Simulation summary

* LaSc5Al4 in P4/mmm, (110) surface, 9.5 Å film: DFT-r2SCAN surface formation energy 1.25 J/m²
* intermetallic SrAu2Cu in R-3m, (11-20) slab, 11.1 Å thin film: HISS (remark: doubtful: it includes the strain energy of another functional's geometry) surface formation energy 0.79 J/m²
* Fe5PtPd3Ni in P4mm, (110) surface, 3.7 Å film: DFT-HSE06 (remark: doubtful: it includes the strain energy of another functional's geometry) surface formation energy 1.69 J/m²
* Ti2GaGe3 in Amm2, (110) surface, 7.7 Å film: DFT-PBEsol surface formation energy 1.49 J/m²
* Hf2CN in P4/nmm, (110) surface, 9.1 Å film: MACE-MPA-0 (machine-learned potential) surface formation energy 1.77 J/m²
* intermetallic MgLaSn in I4/mmm, (1 0 0) slab, 6.8 Å thin film: DFT-r2SCAN surface formation energy 1.09 J/m²
* intermetallic YNb2Ru3 in P4/mmm, (1 1 0) slab, 8.9 Å thin film: r2SCAN+SOC (remark: doubtful: it includes the strain energy of another functional's geometry) surface formation energy 1.95 J/m²
* ordered Rb0.5K0.5BiO2 in C2, (1 0 0) slab, 6.5 Å thin film: DFT-HSE06 surface formation energy 0.36 J/m²
* intermetallic Cu3Sn in Pm-3m, (1 1 1) slab, 8.8 Å thin film: DFT (LDA) (remark: doubtful: it includes the strain energy of another functional's geometry) surface formation energy 1.05 J/m²
* intermetallic NiAuZn3 in P2_1/m, (0 1 0) slab, 7.3 Å thin film: PET-OMat-S (machine-learned potential) surface formation energy 1.15 J/m²
* intermetallic MoNi8 in I4/mmm, (1 0 0) slab, 11.2 Å thin film: HISS (remark: doubtful: it includes the strain energy of another functional's geometry) surface formation energy 2.48 J/m²
* Ba2Y2Bi2S (barium yttrium bismuth sulfide) in I4/mmm, (1 0 0) slab, 12.9 Å thin film: HSE12s (remark: doubtful: it includes the strain energy of another functional's geometry) surface formation energy 0.56 J/m²
* intermetallic TiPt2 in Immm, (0 1 0) slab, 7.5 Å thin film: DFT-HSE06 (remark: doubtful: it includes the strain energy of another functional's geometry) surface formation energy 2.73 J/m²
* RhCo2Ni in P4mm, (110) surface, 7.2 Å film: rMS-RPBEl (remark: doubtful: it includes the strain energy of another functional's geometry) surface formation energy 2.23 J/m²
* intermetallic Ta3Al2 in P4/mbm, (1 0 0) slab, 6.9 Å thin film: DFT (LDA) (remark: doubtful: it includes the strain energy of another functional's geometry) surface formation energy 2.91 J/m²
* Rh2ZnB (rhodium zinc boride) in Cmcm, (1 1 0) slab, 11.2 Å thin film: DFT-r2SCAN surface formation energy 2.16 J/m²
* intermetallic MgLaSc2Pd4 in R-3m, (11-20) slab, 9.1 Å thin film: DFT-r2SCAN surface formation energy 1.21 J/m²
* Y2SbTe in P4/mmm, (1 1 0) slab, 9.2 Å thin film: DFT-HSE06 (remark: doubtful: it includes the strain energy of another functional's geometry) surface formation energy 0.49 J/m²
* intermetallic La4Ga2Al in R-3m, (10-11) slab, 4.4 Å thin film: DFT-PBEsol surface formation energy 0.95 J/m²
* BaTiV2O8 in P-3m1, (10-10) surface, 14.3 Å film: r2SCAN+D3(BJ) surface formation energy 1.35 J/m²
* ZrCuSiP in P4/nmm, (100) surface, 5.3 Å film: DFT-r2SCAN surface formation energy 2.03 J/m²
* intermetallic HfZrMoZn in P4mm, (1 1 0) slab, 4.8 Å thin film: HSE12+SOC (remark: doubtful: it includes the strain energy of another functional's geometry) surface formation energy 2.00 J/m²
* KBr3 (potassium bromide) in P-1, (0 1 0) slab, 12.3 Å thin film: DFT (LDA) surface formation energy 0.14 J/m²
* Zr2Ta3Si4 (zirconium tantalum silicide) in P2_1/c, (0 1 0) slab, 10.2 Å thin film: MACE-MPA-0 (machine-learned potential) surface formation energy 2.42 J/m²